| crystal | space group | case | method | remark | result |
|---|---|---|---|---|---|
| Sr2PtZn3 | Cm, no. 8 | - | r2SCAN | - | modulus of elasticity in shear 14 GPa; Young's modulus 38 GPa |
| ordered In0.25Ga1.75O3 | P-1, no. 2 | - | the study of doping limits (r2SCAN, against HSE06's band edges) | - | CBM energy minus n-type Fermi-level pinning energy -1.02 eV; E_pin(p-type) − E_VBM 0.89 eV; doping limit (lesser of n-type and p-type) -1.02 eV |
| AgCuIn2Te2Se2 | C2 | - | r2SCAN+rVV10 | - | mean atomic volume 28.6 Å³ per atom |
| SrIr2Ge2 | I4/mmm, no. 139 | (001) facet | r2SCAN | - | workfunction 1.66 eV |
| Na3GeO3(NH2) | P-1, no. 2 | - | r2SCAN | - | calculated Eg 3.89 eV |
| NaPb4Se5 | Immm, no. 71 | - | RPBE | relaxed again to a volume 9% larger than its try's | DFT-RPBE CO adsorption energy -0.09 eV |
| defect chalcopyrite HgAl2Se4 | - | - | r2SCAN+rVV10 | - | net spin moment 0.00 μ_B/atom |
| V4Ru5Zn | R-3m, no. 166 | - | r2SCAN | the magnetic order is undecided | net spin moment 0.11 μ_B/atom |
| Ti3BeP2 | Pnma, no. 62 | - | r2SCAN | - | mean atomic volume 13.2 Å³ per atom |
| GaSi3C3N | Pm, no. 6 | - | r2SCANh | - | calculated Eg 3.66 eV |
| BeCdSi2As4 | I-4, no. 82 | aluminum replacing silicon | the study of a defect (r2SCAN, against HSE06's band edges) | - | defect formation energy E_f (EF at midgap, most favorable chemical potentials) -0.24 eV |
| LaNb2Ge2 | I4/mmm | - | r2SCAN | - | elongation of the Wulff polyhedron 1; degree of flatness of the equilibrium particle shape 1.24; mean surface energy of the equilibrium morphology 1.606 J/m^2; formation energy at a particle size of 5 nm -0.412 eV/atom; Wadell sphericity of the Wulff polyhedron 0.94 |
| Ho2PdO4 | Cmce | - | r2SCAN | - | volumetric mass density 9.19 g/cc; decomposition energy ΔEd (compound minus competing phases) 10 meV atom⁻¹ |
| KCu2NbS4 | Ama2, no. 40 | - | HSE06 | - | calculated minimum direct band gap 2.76 eV |
| Ba3Nb2O7 | I4/mmm, no. 139 | - | r2SCAN+rVV10 | - | volumetric mass density 6.55 g/cc; decomposition energy ΔEd (compound minus competing phases) -4 meV atom⁻¹; E_coh per atom 6.46 eV/atom; DOS(EF) 0.22 per eV per atom |
| Sr2Pd10H | Cmm2 | - | RPBE | - | DFT-RPBE adsorption energy E_ads of H -0.35 eV; DFT-RPBE adsorption energy E_ads of O 0.14 eV; RPBE adsorption energy difference E_ads(H) − E_ads(O) -0.49 eV |
| GaS2 | P-1, no. 2 | - | HSE06+D3 | - | mean atomic volume 21.2 Å³ per atom |
| Ga8O5(BO4)(BO3)3 | Cm, no. 8 | - | derived from HSE06, and from the study of self-trapping (r2SCAN, with the carrier's self-interaction removed), with any spin-orbit correction | - | calculated bandgap with any SOC correction, minus the depth of the hole polaron level 2.25 eV |
| Sc2InS4 | C2/m, no. 12 | (100) facet | r2SCAN | - | specific surface energy 0.46 J/m^2 |
| scheelite-type samarium vanadate | - | - | r2SCAN | - | formation energy per atom -3.26 eV/atom |
| Mg2FeNb2O8 | C2/c, no. 15 | - | r2SCAN | - | bulk modulus K 153 GPa |
| KLuZnSe3 | Cmcm, no. 63 | - | r2SCAN | - | mean atomic volume 26.7 Å³ per atom |
| ZrSiO4 (zirconium silicate) | I41/amd, no. 141 | - | r2SCAN | - | energy barrier for hopping of the self-trapped electron 0.19 eV |
| UZrC2 | R-3m, no. 166 | (10-14) facet | r2SCAN | - | r2SCAN-calculated energy of nondissociative adsorption of H2O -0.72 eV |